{"compound": "mono-F-terminated Si(111), one F per top-layer Si", "system": "etch step (*Si)3Si• + XeF2(g) → (*Si)3SiF + XeF(g) (the dangling bond taking F from XeF2), 1.15 nm^2 surface supercell", "method": "HSE06-D3(BJ)//r²SCAN+rVV10 with a CCSD(T) cluster correction", "remark": "not checked against measurements", "reactant adsorption energy before reaction (negative means binding) [eV]": -0.16, "reaction energy from the separated reactants to the separated products [eV]": -3.09, "reaction energy with products still adsorbed, relative to the separated reactants [eV]": -3.20, "energy change on desorption of the gaseous product [eV]": 0.11}
{"compound": "hydrogen-terminated Si(001)-2×1 surface", "system": "reaction BCl3(g) + H* → BCl2* + HCl(g) (exchange with a surface group; the two bonds swap partners) at a surface Ge atom next to Si, periodic surface cell, 2.36 nm²", "method": "HSE06-D3(BJ)//r²SCAN+rVV10", "remark": "not checked against measurements", "reactant adsorption energy (negative if bound) [eV]": -0.35, "reaction energy from separated reactants to separated products [eV]": 0.39, "energy change from separated reactants to products still adsorbed on the surface [eV]": 0.19, "ΔE_des of the gaseous product [eV]": 0.20}